Computed values

Ge_i in amorphous Si3N4 (charge state q = +1, electron chemical potential at midgap, average over the cells' most stable sites) was studied in r2SCAN+rVV10 on r2SCAN geometries (remark: not checked against measurements; a learned potential made the glass; the guest binds to a flaw of the glass in some cells; charge or spin leaves the guest in some cells), where its solution energy (against bulk Ge) equals 2.43 eV and its solution energy (against a free Ge atom) equals -1.63 eV.

F at a vacancy trap on the Si sublattice of cubic Ni3Si (space group Pm-3m, #221) (F coordinated by 12 Ni, vacancy formation energy included, F referenced to F2 gas and removed Si to elemental Si) was studied in r2SCAN+rVV10 on rescaled r2SCAN geometries (remark: not checked against measurements; it has a very soft mode at the vacancy, so its vibrations are rough), where its solution energy (with zero-point energy from r2SCAN) equals 2.53 eV.

A substitutional Hf impurity at the Al site (Hf_Al) in cubic ScAl3 (space group Pm-3m, #221) (chemical potentials bounded by the elemental phases or spontaneous vacancy formation, competing compounds not considered) was studied in optB86b-vdW on r2SCAN geometries (remark: not checked against measurements), where its solution energy (Al-rich, Hf from bulk Hf) equals 1.17 eV and its solution energy (Sc-rich, Hf from bulk Hf) equals 0.53 eV.

Within RPBE on rescaled r2SCAN geometries, Cl at a vacancy trap on the N sublattice of cubic ZrN (space group Fm-3m, #225) (Cl coordinated by 6 Zr and 12 N, vacancy formation energy included, Cl from HCl releasing H2, removed N referenced to elemental N) (remark: not checked against measurements) is found to have a solution energy (without zero-point energy) of 4.93 eV and a solution energy (with zero-point energy from r2SCAN) of 4.95 eV.

Within HSE06 on r2SCAN geometries, Na_i in amorphous TiSi2O6 (charge state q = +1, electron chemical potential at midgap, average over the cells' most stable sites) (remark: not checked against measurements; a learned potential made the glass) is found to have a solution energy (against a free Na atom) of -4.10 eV.

Within DD-PBE0 on r2SCAN geometries, an interstitial Al atom in a-SiO2 with an OH:Si ratio of 1:6 (charge state q = +3, electron chemical potential at midgap, average over the cells' most stable sites) (remark: not checked against measurements; the glass is a bond-switching model; the glass settled further in some cells) is found to have a solution energy (against a free Al atom) of -2.20 eV.

Within rev-vdW-DF2 on r2SCAN+rVV10 geometries, one triplet O2 molecule in OSG (SiCOH) with one methyl group per three Si atoms (modeled as Si30C10O55H30) (lowest-energy site in one cell, centered 2.93 Å from the nearest atom of the pristine glass, shortest contact O–H 2.85 Å) (remark: not checked against measurements; the glass is a bond-switching model; the search can miss sites where the gas takes an electron or reacts) is found to have a solution energy (from the free gas, negative if bound) of -0.22 eV.

Within r²SCAN, a F interstitial defect (F_i) in tetragonal Al3Ru2 (space group I4/mmm, #139) (most stable position, F coordination: 3 Al + 1 Ru, F source: F2(g)) (remark: not checked against measurements) is found to have a solution energy (without zero-point energy) of -0.30 eV and a solution energy (with zero-point energy) of -0.28 eV.

A Mn-for-C substitution in CTi (space group Fm$\bar{3}$m, #225) was studied in PBEsol on r2SCAN geometries (remark: not checked against measurements), where its solution energy (against bulk Mn and diamond) equals 5.15 eV.

One He atom in SiO2 (amorphous, densified) (lowest-energy site in one cell, centered 2.76 Å from the nearest atom of the pristine glass, shortest contact He–O 2.78 Å) was studied in rev-vdW-DF2 on r2SCAN+rVV10 geometries (remark: not checked against measurements; the glass is a bond-switching model), where its solution energy (from the free gas, negative if bound) equals -0.02 eV.

Within optB86b-vdW on r2SCAN geometries, a substitutional Cu impurity at the Ta site (Cu_Ta) in hexagonal TaB2 (space group P6/mmm, #191) (remark: not checked against measurements) is found to have a solution energy (against bulk Cu and bulk Ta) of 2.12 eV.

Within PBE0-D3(BJ) on r2SCAN+rVV10 geometries, one H2 molecule in amorphous SiCN:H with a hydrogen content of 21 at.% (simulation cell Si46N32C26H28) (deepest energy well in a single cell, centered 2.34 Å from the closest atom of the undisturbed matrix, with a closest H–H contact of 2.17 Å) (remark: not checked against measurements; the glass is a bond-switching model; for the intact gas, which may also react with the glass) is found to have a solution energy (from the free gas, negative if bound) of -0.14 eV.